First-principles data

crystal  functional  remark  ΔE$_{rxn}$ (species adsorbed separately) [eV]
*CH$_2$CC → *CHCC + *H over Mo(321)  rev-vdW-DF2  not checked against measurements  -0.56
SiHN(C(CH$_3$)(NCH$_3$))(CH$_3$)* → SiN(C(CH$_3$)(NCH$_3$))(CH$_3$)* + H* on the Ru(10-15) surface  rev-vdW-DF2  not checked against measurements  -0.54